With transition-state theory on RPBE with r2SCAN+rVV10's prefactor, we obtain for one Ni adatom on strained Cu(110) (ε$_{xx}$ = ε$_{yy}$ = +1.5%) (remark: not checked against measurements; the adatom is metastable, as it's lower once it enters or rearranges the surface) a single-path hopping rate in the most favorable direction at 25 °C of 2.3e+07 s⁻¹, a single-path hopping rate in the most favorable direction at 100 °C of 2.4e+08 s⁻¹, a single-path hopping rate in the most favorable direction at 250 °C of 3.4e+09 s⁻¹ and a single-path hopping rate in the most favorable direction at 400 °C of 1.5e+10 s⁻¹.
Calculations on a single gold atom on the (100) face of tungsten with transition-state theory on PBEsol with r2SCAN+rVV10's prefactor (remark: the same calculation in r2SCAN+rVV10 missed its lab check on barriers) yield a single-path hopping rate in the most favorable direction at 25 °C of 2600 s⁻¹, a single-path hopping rate in the most favorable direction at 100 °C of 150000 s⁻¹, a single-path hopping rate in the most favorable direction at 250 °C of 1.4e+07 s⁻¹ and a single-path hopping rate in the most favorable direction at 400 °C of 1.8e+08 s⁻¹.
Calculations on a single tantalum atom on the (100) face of iridium with transition-state theory on PBEsol with r2SCAN+rVV10's prefactor (remark: the same calculation in r2SCAN+rVV10 missed its lab check on barriers) yield a single-path hopping rate in the most favorable direction at 25 °C of 1.1e-14 s⁻¹, a single-path hopping rate in the most favorable direction at 100 °C of 2.2e-09 s⁻¹, a single-path hopping rate in the most favorable direction at 250 °C of 0.0023 s⁻¹ and a single-path hopping rate in the most favorable direction at 400 °C of 5.0 s⁻¹.
With transition-state theory on r2SCAN+rVV10, we obtain for a single W adatom on Mo(110) with Ga in a quarter of its top layer (remark: not checked against measurements; the added element's arrangement is assumed) a single-path hopping rate in the most favorable direction at 25 °C of 2.8e-14 s⁻¹, a single-path hopping rate in the most favorable direction at 100 °C of 4.2e-09 s⁻¹, a single-path hopping rate in the most favorable direction at 250 °C of 0.0033 s⁻¹ and a single-path hopping rate in the most favorable direction at 400 °C of 6.1 s⁻¹.
Calculations on a single lead atom on the (110) face of tantalum with transition-state theory on PBEsol with r2SCAN+rVV10's prefactor (remark: the same calculation in r2SCAN+rVV10 missed its lab check on barriers) yield a single-path hopping rate in the most favorable direction at 25 °C of 1.8e+09 s⁻¹, a single-path hopping rate in the most favorable direction at 100 °C of 5.9e+09 s⁻¹ and a single-path hopping rate in the most favorable direction at 250 °C of 2.3e+10 s⁻¹.